We ran r2SCAN on r2SCAN+rVV10 geometries on the reaction P=O + HCl → P(Cl)-OH of one molecule with one P=O bond in Si32P4O74 supercell representing PSG with Si/P = 8 (at one 1.45 Å bond picked as typical, with the attacked P bonded to O at 1.45, O at 1.55, O at 1.55 and O at 1.59 Å, and the double bond's O to 1 P) (remark: not checked against measurements; the glass is a bond-switching model) and found that its initial-state energy (molecule next to the bond) referenced to the free gas and the bare glass is -0.04 eV.
We ran r2SCAN+rVV10 on the etch step (*N)(*O)2Si(NH2) + H2O(g) → (*N)(*O)2Si(OH) + NH3(g) (H2O replacing NH2) on non-crystalline Si2N2O with functional groups at areal densities of 1.7 nm⁻² (NH2), 3.4 nm⁻² (OH) and 3.4 nm⁻² (NH) (at the Si that starts bonded to O at 1.63, O at 1.64, N at 1.71 and N at 1.72 Å, whose 1.71 Å bond breaks, 1.18 nm² cell) (remark: one patch of a glass that a learned potential made; one site of one small amorphous model; the surface is metastable, as it has a lower form) and found that its highest occupied level of the slab relative to the vacuum level before reaction is -5.58 eV, its LUMO level of the slab before the etch step (E_vac = 0) is -1.14 eV, its Δμ⊥ per cell (initial surface → TS, outward positive) is 0.11 e Å and its q_Hirshfeld(reacting Si, TS) is 0.54 e.
When the band of the Si-O stretch of OH bonded to Si (mixed with the bend of OH bonded to Si; motion of the slab's own bonds; 5 modes per cell) at the reacting site after the step Ta-O-H* + HfCl4 → Ta-O-HfCl3* + HCl (earlier: TaCl5 binds at O-H and loses Cl as HCl, then H2O replaces the grafted group's Cl with OH, releasing HCl (four times)) on Q³ α-cristobalite SiO2(101) surface (4.9 SiOH nm⁻²) (1.6 nm² cell) is calculated with r2SCAN+rVV10 (remark: such values missed their lab check in r2SCAN+rVV10; the product may have lower forms), the harmonic wave number of the lowest-energy mode in the band is 908 1/cm and the harmonic wavenumber of the highest mode in the band is 984 1/cm.
When P on N's site next to interstitial Ga in wurtzite GaN in P63mc (net spin 0 μB at charge +3 and 1 μB at charge +2, in a metastable form at charge +2) is calculated with DD-r2SCAN (remark: one charge is never the lowest (negative U); such values missed their lab check), the energy released on relaxing charge state +3 from the equilibrium geometry of charge state +2 to its own is 0.74 eV, the HR factor, q = +3, starting at the q = +2 geometry is 19, the effective phonon frequency ħΩ for charge state +3 in the +3/+2 configuration coordinate diagram is 35 meV, the energy released on relaxing charge state +2 from the equilibrium geometry of charge state +3 to its own is 0.65 eV, the HR factor, q = +2, starting at the q = +3 geometry is 17 and the effective phonon frequency ħΩ for charge state +2 in the +3/+2 configuration coordinate diagram is 33 meV.
We ran ωB97M-V/SMD//B3LYP-D4 on the third intermediate in breaking the In-O bond of the In2O3 model cluster InCl2(H2O)-OIn(OH)2(H2O) with HF2⁻ ions in water (3 further explicit waters, etchant at 1 mol/L, a path on which the metal first binds the new group; at this point: with the bond whole and a new group other than water on the metal) and found that its In–O(leaving group) Wiberg bond index is 0.19, its IAO partial charge of the central In is 1.36 e and its IAO partial charge of the leaving oxygen atom is -0.70 e.
We ran hybrid DFT (HSE06) on a gallium–vacancy defect pair (Ga_Si–Va_Ge) in zinc-blende SiGe (an ordered alloy, net spin 1 μB at charge 0 and 2 μB at charge -1) (remark: the same atoms are lower as another defect; the spin is unsure) and found that its (-/0) CTL above the VBM is 0.43 eV and its (-/0) CTL below the CBM is 0.67 eV.
When an O vacancy (charge 0; 1.9 Å into the amorphous SiO2 from the interface; nearest its centre are Si at 1.2 Å, Si at 1.3 Å and O at 2.1 Å) in a stack of orthorhombic Hf0.5Zr0.5O2(100) on amorphous SiO2 is calculated with PBEsol on HSE06 geometries (remark: atoms' shifts narrowly missed their lab check; one small model of the interface; the alloy is an ordered stand-in), the defect-induced initial-state Si 2p binding-energy shift for one atom 3.6 Å from the defect center (higher-valued of 2 site types at that distance) is 0.15 eV and the change in O 1s binding energy on introducing the defect (initial-state model, 2-atom average at 3.9 Å from the defect centre) is 0.00 eV.
We ran PBEsol ΔSCF on r2SCAN+rVV10 geometries on a Nb atom (in Cl2Nb; bonded to 2 Cl, and to 4 Mo of the surface) of reacted NbCl5 (split into Cl2Nb (on Mo) and 3 × Cl (on Mo)) on pristine Mo(110) (coverage 0.89 per nm²) (remark: its lab check passed, but had no case like this; its calibration, in a metal, may not carry over; other products may be lower; less sure for a transition metal in a compound) and found that its Nb 3d5/2 core-level binding energy relative to EF (calibrated against one experimental peak) is 203.28 eV.
When the reaction Si-C + HBr → Si-Br + H-C of one molecule with one Si-C bond in amorphous organosilica (SiCOH) with a quarter of its siloxane linkages replaced by Si-CH2-Si (represented by Si32C16O48H32) (at one 1.85 Å bond picked as typical, with the attacked Si bonded to 2 O and 2 C, and the leaving C to 2 H and 2 Si at angles of 109°, 109° and 110° to the bond, at the transition state) is calculated with r2SCAN+rVV10 (remark: the glass is a bond-switching model), the partial-Hessian imaginary frequency (remaining host atoms fixed) is 75 1/cm, the Si–C distance for the scissile bond (attacked to departing atom) is 2.21 Å, the distance of the molecule's bromine atom from the attacked silicon atom is 2.73 Å, the r(Br_mol···H_transferred) is 2.05 Å and the C(leaving)–H(transferred) distance is 1.17 Å.
When the reaction GeH3SiH3(g) + H* → SiH3* + GeH4(g) (exchange with a surface group; the molecule's Si atom gives one of its own H atoms to the leaving group, and takes the surface's) at a surface Si atom on H-covered Si(111) (1.15 nm² cell) is calculated with RPBE//r2SCAN+rVV10 (remark: not checked against measurements), the reactant adsorption energy (negative if bound) is 0.13 eV, the E(separated products) − E(separated reactants) is 0.05 eV, the ΔE_rxn from separated reactants to products still adsorbed on the surface is 0.16 eV and the ΔE_des (gaseous product) is -0.11 eV.
We ran LC-ωPBE-D3(BJ)/SMD//B3LYP-D4 on the oxidation of the Si-H linkage of cluster SiH2(NH2)-H (H-rich nitride/polysilazane model) by H2O2 in H2O (3 further explicit waters, etchant at 1 mol/L, multistep oxidation) (remark: this method missed its lab check; no saddle was found, so a constrained structure stands in for it) and found that its Gibbs energy of activation Δ‡G for TS1 measured from the isolated reactants (formation of the Si-O bond, 25 °C) is 67.8 kJ/mol.
We ran DFT (PBEsol) on the band of the Ga-O stretch of O bonded to Ga and W (one mode per cell) at the reacting site before the step O-H* + O-WF5* → (O)2WF4* + HF (earlier: WF6 binds at O-H and loses F as HF) on amorphous InGaZnO4 surface model (OH coverage = 6.9 nm⁻²) (1.2 nm² cell) (remark: one small patch, and a learned potential made the glass) and found that its average length of the bonds undergoing the stretching vibration is 1.895 Å.